{"compound": "Pb2SSe", "space_group": "R-3m", "system": "antimony dopant on a selenium site (SbSe), sublattice concentration 1/7", "method": "SevenNet-0 (machine-learned potential)", "substitutional energy [eV]": 1.39}
{"compound": "CuBiSCl2", "space_group": "Cmcm", "system": "arsenic dopant on a sulfur site (AsS), sublattice concentration 1/6", "method": "PBE+D3", "remark": "doubtful: it includes the strain energy of another functional's geometry", "substitutional energy [eV]": 1.67}
{"compound": "NbSi3C4", "space_group": "P3m1", "system": "nitrogen dopant on a carbon site (NC) (site 2 of 4), sublattice concentration 1/16", "method": "BLYP", "remark": "doubtful: it includes the strain energy of another functional's geometry", "substitutional energy [eV]": -1.59}
{"compound": "Sc2O3 (scandium(III) oxide)", "space_group": "R-3c", "system": "nitrogen dopant on an oxygen site (NO), sublattice concentration 1/24", "method": "SevenNet-0 (machine-learned potential)", "substitutional energy [eV]": 5.12}
{"compound": "Pt5HgP", "space_group": "P4/mmm", "system": "gold dopant on a platinum site (AuPt) (12-fold site), sublattice concentration 1/20", "method": "r2SCAN+SOC", "remark": "doubtful: it includes the strain energy of another functional's geometry", "substitutional energy [eV]": 0.05}
{"compound": "GeSi3", "space_group": "P-6m2", "system": "P substituting for Si (site 1 of 3), 1 in 24", "method": "PBEsol", "substitutional energy [eV]": 0.12}
{"compound": "In2GaSbAs2", "space_group": "P3m1", "system": "mercury dopant on a gallium site (HgGa) (next to 3 As and 1 Sb), sublattice concentration 1/6", "method": "MACE-MPA-0 (machine-learned potential)", "substitutional energy [eV]": 0.42}
{"compound": "Nb2SC MAX phase", "system": "oxygen dopant on a carbon site (OC), sublattice concentration 1/8", "method": "MACE-MPA-0 (machine-learned potential)", "substitutional energy [eV]": -1.80}
{"compound": "Ti3W3C5", "space_group": "Cm", "system": "vanadium dopant on a titanium site (site 1 of 2), sublattice concentration 1/9", "method": "MACE-MPA-0 (machine-learned potential)", "substitutional energy [eV]": 0.85}
{"compound": "WMo2", "space_group": "P-3m1", "system": "zirconium dopant on a tungsten site (ZrW), sublattice concentration 1/9", "method": "PBEsol", "substitutional energy [eV]": -0.12}
{"compound": "In3Ga5N8", "space_group": "P3m1", "system": "cadmium dopant on a gallium site (CdGa) (site 3 of 5), sublattice concentration 1/15", "method": "LDA", "remark": "doubtful: it includes the strain energy of another functional's geometry", "substitutional energy [eV]": 3.34}
{"compound": "AlBAs2", "space_group": "R3m", "system": "sulfur dopant on an arsenic site (SAs) (next to 1 B), sublattice concentration 1/14", "method": "SCAN", "remark": "doubtful: it includes the strain energy of another functional's geometry", "substitutional energy [eV]": -0.46}